DFT results

CoNi<sub>2</sub>Cu<sub>5</sub> in R3m, #160 / PBEsol / c<sub>13</sub> 112.7 GPa / c<sub>33</sub> 336.3 GPa / c<sub>44</sub> 62.60 GPa / maximum local spin moment 1.633 μB / Poisson's ratio from the Hill-averaged bulk and shear moduli 0.325 / longitudinal sound speed in the polycrystalline material 5.582 km/s
EuCd<sub>2</sub>Sb<sub>2</sub>(0001) slab in P-3m1, #164, t<sub>film</sub> = 14.9 Å / PBEsol / spin polarization near the Fermi level 95.59 % / maximum local spin moment 6.879 μB
TiTaNbIr in F-43m, neutral Ti vacancy, 32-atom cell / LDA / D(E) averaged from about 0.4 eV below to about 0.4 eV above E<sub>F</sub> 0.834 states/eV per atom
HfRhSi in Pnma, (010) surface, 7.8 Å film / LDA / workfunction 4.35 eV
CoCu<sub>5</sub>Sn<sub>6</sub>(11-20) slab in R-3, #148, t<sub>film</sub> = 10.6 Å / HSE06 / calculated energy band gap 0.00 eV
VPt<sub>2</sub>S<sub>6</sub> in P-3m1, #164, substitutional iron on the vanadium site, 1 out of 4 / HSE06 / D(E) averaged from about 0.4 eV below to about 0.4 eV above E<sub>F</sub> 0.132 states/eV per atom / spin polarization near the Fermi level 45.31 % / net spin magnetic moment per cell 7.544 μB / maximum local spin moment 3.700 μB
Fe2Pt4Ni3 in C2/m, neutral Fe-on-Ni antisite (next to 4 Fe and 8 Pt), 36-atom cell, from the pure elements / HSE06 (remark: doubtful: it includes the strain energy of another functional's geometry) / E<sub>form</sub> -0.17 eV
Rb<sub>4</sub>SeTe(11-20) slab in R-3m, #166, t<sub>film</sub> = 5.8 Å / r2SCAN / E<sub>vac</sub> − E<sub>CBM</sub> 1.29 eV